Calculated properties

Q: What does r²SCAN+rVV10 give for Li2H4TeO6 in C2/c?
A: The nearest neighbours (H–O) is 0.99 Å, the nearest neighbours (Te–O) is 1.87 Å and the nearest neighbours (Li–O) is 2.07 Å.

Q: What does DFT (r2SCAN) give for CuLa<sub>2</sub>Si<sub>2</sub>Zn in P-6m2?
A: The volume is 22.1 Å³ per atom.

Task: estimate the DFT (r2SCAN) result for CaCl<sub>6</sub>HgLi<sub>2</sub> in R3.
Answer: mean Bader charge (Li) 0.92 e, mean Bader charge (Ca) 1.61 e, mean Bader charge (Hg) 0.99 e and mean Bader charge (Cl) -0.74 e

Task: estimate the r²SCAN shifted to the HSE06 gap result for DyCu3S3 in R-3.
Answer: refractive index at long wavelengths 2.83, electronic permittivity 7.99, refractive index at 589 nm 3.14, birefringence at long wavelengths 0.131, birefringence at 589 nm 0.221 and onset of direct absorption at 1 per μm 2.69 eV

Task: estimate the r²SCAN+rVV10 result for CsLi2Br2Cl in Cmcm.
Answer: electron mass (along a) 0.39 m_e, electron mass (along b) 0.39 m_e and electron mass (along c) 0.42 m_e

Task: estimate the DFT (r2SCAN) result for Ge<sub>2</sub>Pt<sub>5</sub>Sr in Immm.
Answer: mean Bader charge (Sr) 1.44 e, mean Bader charge (Pt) -0.53 e and mean Bader charge (Ge) 0.60 e

Q: What does r²SCAN+rVV10 give for As<sub>2</sub>GdY in R-3m?
A: The site moments (Gd) is 7.02 μB and the site moments (As) is -0.05 μB.

Q: What does r²SCAN+U give for F<sub>8</sub>Ni<sub>2</sub>Pt in C2/m?
A: The electron mass (along b) is 1.6 m_e, the electron mass (at 3° from a) is 5.2 m_e and the electron mass (at 3° from the normal to the ab plane) is 20 m_e.

Task: estimate the r²SCAN+rVV10 result for CuRbTe<sub>3</sub>Zr in P2<sub>1</sub>/m.
Answer: electrons per atom (filled shells, Rb 4p) 6.0, band centre from the valence band top (filled shells, Rb 4p) -11.96 eV, electrons per atom (filled shells, Cu 3d) 9.8, band centre from the valence band top (filled shells, Cu 3d) -2.69 eV, electrons per atom (filled shells, Zr 4d) 2.8 and electrons per atom (filled shells, Te 5s) 1.8

Task: estimate the DFT (r2SCAN) result for Ag<sub>2</sub>Ca<sub>3</sub>Sr<sub>2</sub> in C2/m.
Answer: field gradient Vzz (Sr) 2.36 ×10²¹ V/m², field gradient's asymmetry (Sr) 0.85, quadrupole coupling size (Sr) 17.4 MHz, highest NQR line (Sr) 2.72 MHz, field gradient Vzz (Ag) 3.35 ×10²¹ V/m² and field gradient's asymmetry (Ag) 0.29

Task: estimate the r²SCAN+rVV10 shifted to the HSE06 gap result for C<sub>13</sub>H<sub>11</sub>Cl<sub>2</sub>NO<sub>2</sub>S in P-1.
Answer: refractive index at long wavelengths 1.80, electronic permittivity 3.25, refractive index at 589 nm 1.85, birefringence at long wavelengths 0.332, birefringence at 589 nm 0.372 and Abbe number 23

Task: estimate the r²SCAN+rVV10 result for Np<sub>2</sub>Te<sub>6</sub>Tl<sub>3</sub>U in C2/m.
Answer: site moments (U) 2.73 μB and site moments (Np) 3.87 μB

Q: What does DFT (r2SCAN) give for IrZn<sub>4</sub>Zr<sub>5</sub> in P4/mmm?
A: The plasma frequency is 2.85 eV, the rms Fermi velocity is 3.58 ×10⁵ m/s, the resistivity times mean free path is 23.3 ×10⁻¹⁶ Ω m², the lowest plasma frequency is 1.80 eV, the highest plasma frequency is 3.24 eV and the resistivity times mean free path along best axis is 18.7 ×10⁻¹⁶ Ω m².

Task: estimate the DFT (r2SCAN) result for Al<sub>2</sub>Ca<sub>2</sub>Zn<sub>15</sub> in R-3m.
Answer: states at the Fermi level per eV per atom of its element (Ca 3d) 0.45, states at the Fermi level per eV per atom of its element (Zn 3d) 0.006 and states at the Fermi level per eV per atom of its element (Al 3p) 0.24

Q: What does DFT (r2SCAN) give for CMnZr in P-62m?
A: The magnetisation is 0.81 T and the spin polarisation at Fermi level is 62 %.

Task: estimate the DFT (r2SCAN) result for silver indium diphosphate in P2<sub>1</sub>/c.
Answer: mean Bader basin volume (Ag) 20.6 Å³, mean Bader basin volume (In) 11.2 Å³, mean Bader basin volume (P) 2.8 Å³ and mean Bader basin volume (O) 15.0 Å³

Task: estimate the DFT (r2SCAN) result for Fe<sub>2</sub>OPt in C2.
Answer: theoretical band gap with spin-orbit coupling 0.00 eV

Q: What does r²SCAN+U+rVV10 give for Br<sub>6</sub>NiTl<sub>2</sub> in Fm-3m?
A: The nearest neighbours (Ni–Br) is 2.43 Å and the nearest neighbours (Tl–Br) is 3.54 Å.

Task: estimate the r²SCAN+U result for O<sub>6</sub>SbSnV in P-31c.
Answer: hole mass (in the ab plane) 3.7 m_e

Task: estimate the DFT (r2SCAN) result for Ti9C2O4 in P-3c1.
Answer: formation energy -1.81 eV per atom

Task: estimate the r²SCAN+rVV10 result for La4SiTe2S in P2/m.
Answer: nearest neighbours (La–Si) 2.99 Å, nearest neighbours (La–S) 3.01 Å and nearest neighbours (La–Te) 3.26 Å

Task: estimate the DFT (r2SCAN) result for As<sub>2</sub>CoLaNi in P4/nmm.
Answer: interband ε2 (0.5 eV) 56, interband ε2 (0.75 eV) 37, interband ε2 (1 eV) 23, interband ε2 (1.25 eV) 18, interband ε2 (1.5 eV) 16 and interband ε2 (2 eV) 14

Q: What does DFT (r2SCAN) give for BaGa<sub>2</sub>Ni<sub>4</sub>Y<sub>2</sub> in C2/m?
A: The elastic constant (C44) is 47.3 GPa, the elastic constant (C55) is 28.3 GPa, the elastic constant (C66) is 24.5 GPa, the elastic constant (C15) is -8.1 GPa, the elastic constant (C25) is 5.1 GPa and the elastic constant (C35) is 13.4 GPa.

Task: estimate the DFT (r2SCAN) result for CoSe<sub>5</sub> in P2/m.
Answer: states at the Fermi level 0.51 per eV per atom